First-principles data

MgCdS2 (space group P3m1)
functional: DFT (PBEsol)
remark: without LO-TO splitting
top zone-centre optical mode: 361 cm⁻¹

WTaAl2 (space group P4/mmm), on the lattice of TiTaAl2
functional: DFT (PBE)
remark: without LO-TO splitting
top zone-centre optical mode: 309 cm⁻¹

tetragonal NiRu (space group P4/mmm)
functional: PET-OMAD-S (machine-learned potential)
remark: without LO-TO splitting
top zone-centre optical mode: 251 cm⁻¹

tetragonal LaScInN3 (space group I4mm)
functional: DFT (PBEsol)
remark: without LO-TO splitting
top zone-centre optical mode: 566 cm⁻¹

monoclinic Ga2AlP2Sb (space group Cm)
functional: DFT (PBEsol)
remark: without LO-TO splitting
top zone-centre optical mode: 424 cm⁻¹

orthorhombic Nb2TiC3 (space group Immm)
functional: DFT (PBEsol)
remark: without LO-TO splitting
top zone-centre optical mode: 650 cm⁻¹

GaAlSb2 (space group P-4m2), +1.5% biaxial strain in the (001) plane
functional: DFT (PBEsol)
remark: without LO-TO splitting
top zone-centre optical mode: 317 cm⁻¹

beta-Y2Si2O7
functional: PET-OMAD-S (machine-learned potential)
remark: without LO-TO splitting
top zone-centre optical mode: 1053 cm⁻¹

trigonal AlBPSb (space group P3m1)
functional: r2SCAN meta-GGA
remark: without LO-TO splitting
top zone-centre optical mode: 657 cm⁻¹

zinc-blende CdSe (space group F-43m), +0.8% biaxial strain in the (001) plane
functional: DFT (PBEsol)
remark: without LO-TO splitting
top zone-centre optical mode: 167 cm⁻¹
measured: unstrained CdSe (zincblende, F-43m): zone-centre TO phonon 169 cm⁻¹ (300 K)

anti-NiAs-type NbN, ε_biax = +2% in the (0001) plane
functional: SevenNet-0 (machine-learned potential)
remark: without LO-TO splitting
top zone-centre optical mode: 450 cm⁻¹

SrZn5 (space group P6/mmm)
functional: DFT (PBEsol)
remark: without LO-TO splitting
top zone-centre optical mode: 218 cm⁻¹

trigonal YOF, pressure: 10 GPa
functional: DFT (PBEsol)
remark: without LO-TO splitting
top zone-centre optical mode: 513 cm⁻¹

VNbC2 (space group P-6m2)
functional: r2SCAN meta-GGA
remark: without LO-TO splitting
top zone-centre optical mode: 755 cm⁻¹

B4 MgSe
functional: PET-OMAD-S (machine-learned potential)
remark: without LO-TO splitting
top zone-centre optical mode: 284 cm⁻¹

tetragonal Al2NbRu3 (space group P4/mmm)
functional: DFT (PBEsol)
remark: without LO-TO splitting
top zone-centre optical mode: 371 cm⁻¹

hexagonal NbB2, pressure: 2 GPa
functional: DFT (PBEsol)
remark: without LO-TO splitting
top zone-centre optical mode: 826 cm⁻¹

trigonal Al2BAs3 (space group P3m1)
functional: DFT (PBEsol)
remark: without LO-TO splitting
top zone-centre optical mode: 629 cm⁻¹

trigonal TiHfCN (space group P3m1)
functional: DFT (PBEsol)
remark: without LO-TO splitting
top zone-centre optical mode: 720 cm⁻¹

beta-Li3N (space group P63/mmc)
functional: DFT (PBEsol)
remark: without LO-TO splitting
top zone-centre optical mode: 618 cm⁻¹

tetragonal W2Ge3 (space group I4/mmm)
functional: PET-OMAD-S (machine-learned potential)
remark: without LO-TO splitting
top zone-centre optical mode: 219 cm⁻¹

CaAl2Ga2 (space group P-3m1)
functional: PET-OMAD-S (machine-learned potential)
remark: without LO-TO splitting
top zone-centre optical mode: 258 cm⁻¹

tetragonal GaAlN2 (space group P4/mmm), under uniaxial strain of -2% in the [001] direction
functional: r2SCAN meta-GGA
remark: without LO-TO splitting
top zone-centre optical mode: 719 cm⁻¹

rhombohedral ZrSiC2 (space group R3m)
functional: DFT (PBEsol)
remark: without LO-TO splitting
top zone-centre optical mode: 891 cm⁻¹